compound; system; method; remark; result
aqueous Ga-As scission with H3PO4 as the etching species (Ga(OH)2(H2O)-AsH2 cluster for GaAs); pathway with the entering group first bound to the metal, at 1 M etchant with 4 more explicit waters; ωB97M-V/SMD//B3LYP-D4; "this method missed its lab check; includes the metal's uptake of water; the metal may hold too few waters"; relative electronic energy of the product complex (separated reactants set to zero) -78.4 kJ/mol
the reaction Mo(N(CH3)2)2(NH)* → Mo(N(CH3)2)(NH)* + N(CH3)2* on Mo/N-terminated β-Mo2N(001); -; harmonic transition-state theory on optB88-vdW//rev-vdW-DF2; "the same calculation in rev-vdW-DF2 missed its lab check on barriers; only an estimate, as no saddle converged"; "log10 k_fwd (s⁻¹) at 200 °C 7.6; log10 k_fwd (s⁻¹) at 300 °C 8.5; log10 k_fwd (s⁻¹) at 400 °C 9.2; log10 of the reverse reaction rate per site in s⁻¹ at unit coverages and 300 °C 7.8"
amorphous phase of In-Ga-Zn-O with 1:3:6 cation stoichiometry; "Zn atom (neighbours O at 1.89, 2.07 and 2.10 Å; nearest metal Ga at 2.79 Å; 1.72 Å from the defect) at an O vacancy (charge +1; the missing O was bonded to 1 Ga and 2 Zn; nearest metals Zn at 1.7 Å, Ga at 1.7 Å, Zn at 2.3 Å, Zn at 2.6 Å and Ga at 3.3 Å)"; LAK on r2SCAN geometries; "not checked against measurements; a learned potential made the glass; the isotropic part lacks core polarization; this form is never the stable one in HSE06"; "isotropic ⁶⁷Zn hyperfine coupling constant 193 MHz; smallest-magnitude principal value of the ⁶⁷Zn hyperfine tensor 182 MHz; principal ⁶⁷Zn HFCC (middle in magnitude) 186 MHz; largest-magnitude principal value of the ⁶⁷Zn hyperfine tensor 210 MHz"
amorphous phase of In-Ga-Zn-O with 2:2:1 cation stoichiometry; "In atom (bonded to 6 O; 4.00 Å from the defect) at interstitial H (charge -1; as H on metal; nearest metals Ga at 1.6 Å, In at 2.7 Å, Zn at 2.8 Å, In at 3.1 Å and Ga at 3.5 Å)"; r²SCAN; "not checked against measurements; a learned potential made the glass; usually not the lowest form at this charge; includes a lasting rearrangement of the glass; without the cell's charged background, about 0.2 eV higher per unit of positive charge; with the core hole its sign may differ"; "initial-state In 1s core-level shift (CLS) from the mean In binding energy in the defect-free film 0.46 eV; defect-induced initial-state shift in the In 1s binding energy of the same atom 0.28 eV"